First-principles data

[revTPSS] TaNbO5 in Pmn21, (100) surface, 5.8 Å film (remark: doubtful: it includes the strain energy of another functional's geometry): surface formation energy = 0.7 J m-2
[DFT-LDA] ZrMoN2 in P-6m2, (11-20) surface, 9.0 Å film (remark: doubtful: it includes the strain energy of another functional's geometry): surface formation energy = 2.1 J m-2
[PET-OMat-S (machine-learned potential)] CoNiAl2 in Pmm2, (110) surface, 4.3 Å film: surface formation energy = 1.3 J m-2
[DFT (PBE)] MgZn4Te5 in R3m, (11-20) surface, 8.8 Å film: surface formation energy = 0.2 J m-2